Calculated properties

compound & symmetry & case & theory & remark & E_form [eV atom⁻¹] \\
\hline
KIrSe2 & R-3m & - & LDA & - & -0.67 \\
UPdSb2 & P4/nmm & - & LDA & not the ground state & -0.36 \\
InGaPSb & Pmmm & - & mBEEF & doubtful: it includes the strain energy of another functional's geometry & 0.35 \\
CrMo2Si2C5 & P3m1 & - & MS2 & doubtful: it includes the strain energy of another functional's geometry & 0.42 \\
Ru2Ir4CoCu & C222 & - & HSE06 & doubtful & 0.09 \\
TaVIr10 & Imm2 & - & PBEsol & - & -0.32 \\
Ni5Sn & R32 & spin-polarized, FM & PBEsol & - & -0.09 \\
Ge3Si5 & Pmm2 & - & PBEsol & - & 0.02 \\
WOBr2I2 & P-1 & P-1 order with 71% unlike pairs & LDA & doubtful: it includes the strain energy of another functional's geometry & -1.24 \\
InSbSSe2 & P3m1 & - & optB88-vdW & doubtful: it includes the strain energy of another functional's geometry & -0.47 \\
Sn2GeSi & R-3m & - & PBEsol & - & 0.13 \\
WPt4 & I4/m & - & r2SCAN & - & -0.27 \\